Computed values

Q: What does r2SCAN with spin–orbit coupling give for η-TiNi3 (P63/mmc) (remark: The undoped crystal's own electrons and holes change the coefficient by 10 μV/K or more up to 10²¹ per cm³ at 300 K, up to 10²¹ at 600 K and up to 10²¹ at 900 K, and the second set's often at heavier doping and lower temperature too. Those values, of which some even have their sign reversed, hang on the overlap, and on giving electrons and holes the same relaxation time. HSE06 gives these bands no gap)?
A: The intrinsic charge-carrier density (ni, 300 K) is 9.4e+20 cm^-3, the intrinsic charge-carrier density (ni, 600 K) is 1e+21 cm^-3 and the intrinsic charge-carrier density (ni, 900 K) is 1.2e+21 cm^-3.

Task: estimate the HSE06 with spin–orbit coupling result for AgCuGeSe3 (Cc).
Answer: intrinsic charge-carrier density (ni, 300 K) 1.3e+15 cm^-3, intrinsic charge-carrier density (ni, 600 K) 2.5e+17 cm^-3 and intrinsic charge-carrier density (ni, 900 K) 2.2e+18 cm^-3

Task: estimate the HSE06 with spin–orbit coupling result for IrPTe (P213).
Answer: intrinsic charge-carrier density (ni, 900 K) 1.2e+16 cm^-3

Task: estimate the HSE06 with spin–orbit coupling result for Na6WP4 (P63mc).
Answer: intrinsic charge-carrier density (ni, 900 K) 1.3e+16 cm^-3